Computed values

LaBi2Sn3O6Br3 in Cm by hybrid DFT (HSE06) → ΔE_mix vs. Fmm2 LaSnO2Br and Fmm2 BiSnO2Br -8.923 meV atom⁻¹
GeSi8C in R3m, #160, silicon-site lead (Pb_Si) (site 1 of 8), 1 out of 32 by hybrid DFT (HSE06) → average DOS within approximately ±0.4 eV of the Fermi level 0.052 states/eV per atom
Cu2GeS2Te in Imm2, #44, (100) surface, 7.8 Å slab by HLE16 → E_vac − E_CBM 5.70 eV
In4SeS3, isolated sheet by DFT (r2SCAN) (remark: doubtful: the cell and its end members may not have kept one structure) → E_mix (reference: InSe and InS sheets of the same type) 2.652 meV atom⁻¹
TiTaAlC in P-6m2, #187, carbon-site nitrogen (N_C), 1 out of 8 by DFT-PBEsol → average DOS within approximately ±0.4 eV of the Fermi level 0.353 states/eV per atom
YFeB in P4/nmm, #129, neutral antisite yttrium on the iron sublattice (Y_Fe), 24 atoms/cell by DFT-PBEsol → average outward relaxation of the first-neighbor shell around the defect 0.367 angstrom, displacement d_max of the most displaced host atom 0.379 angstrom
lead disulfide in Pnnm, #58, (100) surface, 10.8 Å slab by DFT-PBEsol → γ_surf 0.38 J m-2
Rb3TaS2Se2 in Fmm2, #42, neutral rubidium vacancy (V_Rb) (next to 4 S and 2 Se), 32-atom supercell, elemental reference states by DFT-PBEsol (remark: doubtful) → formation enthalpy 3.54 eV
AuCr4GaS8 in F-43m, #216, neutral sulfur vacancy (V_S) (next to 1 Au and 3 Cr), 28 atoms/cell by r2SCAN+rVV10 (remark: not the ground state; doubtful: the moment doesn't fit the electron count, so bands are partly filled on this k-mesh) → cell spin magnetic moment 25.49 μB, largest atomic spin magnetic moment 3.214 μB
A15 V3Sn in Pm-3n, Re substituting for V, 1 in 24 by r2SCAN+SOC (remark: doubtful: it includes the strain energy of another functional's geometry) → energy of substitution -0.26 eV
ZnVO3 in Pnma, #62, (001) surface, 7.5 Å slab by DFT (r2SCAN) → vacuum work function 4.98 eV
YPdAs2 in C2/m, #12, neutral antisite yttrium on the palladium sublattice (Y_Pd), 32-atom supercell, elemental reference states by PET-OMAD-S (machine-learned potential) → formation enthalpy -1.03 eV
Ta4Mo in I4/m, (100) surface, 18.2 Å film by OFR2 → average DOS within approximately ±0.2 eV of the Fermi level 1.012 states/eV per atom
L21 ScPd2In, (110) surface, 9.2 Å slab by DFT-PBEsol → vacuum work function 4.07 eV
RbHgF2Br in P2_1/m, #11, (010) surface, 4.8 Å slab by hybrid DFT (HSE06) → calculated E_g (direct) 4.059 eV
ZrFeSb in P6_3mc, #186, (10-10) surface, 11.2 Å slab by DFT (LDA) → average DOS within approximately ±0.2 eV of the Fermi level 0.955 states/eV per atom, spin polarization ratio near the Fermi energy -55.34 %, largest atomic spin magnetic moment 2.755 μB
Ge4Sn5SiC6 in Cm by DFT (r2SCAN) → average distance d_avg from Si to the 2 nearest atoms 1.948 angstrom, average distance d_avg from Sn to the 2 nearest atoms 2.235 angstrom
Cd3S2Se in Pmn2_1, #31 by DFT (r2SCAN) → a 4.215 angstrom, unit-cell edge length b 12.67 angstrom, unit-cell edge length c 5.952 angstrom
Sc3NiZn2 in Cmmm, #65, (010) surface, 13.7 Å slab by DFT (r2SCAN) → average nearest-neighbor distance 2.723 angstrom, separation of the film's two opposite outermost atomic planes 11.42 angstrom, shortest interatomic distance 2.566 angstrom
BaNiGa2 in R-3m, #166, (10-10) surface, 6.0 Å slab by hybrid DFT (HSE06) (remark: doubtful: it includes the strain energy of another functional's geometry) → γ_surf 0.95 J m-2
VMo2RuCN in Imm2 by DFT (r2SCAN) → volume 11.6 Å³/atom
Zr3MoC2N2 in P1, #1, neutral nitrogen vacancy (V_N) (next to 2 Mo and 4 Zr), 32-atom supercell, elemental reference states by DFT-PBEsol → formation enthalpy 1.84 eV
BaSr3Ca2Tc2O12 in P-4, #81 by DFT (r2SCAN) → average DOS within approximately ±0.4 eV of the Fermi level 0.544 states/eV per atom, ΔE_mix vs. I4/m Ba2CaTcO6 and I4/m Sr2CaTcO6 6.282 meV atom⁻¹
NdPtIn in P-62m, #189, (10-10) surface, 6.5 Å slab by DFT-PBEsol → calculated bandgap 0.00 eV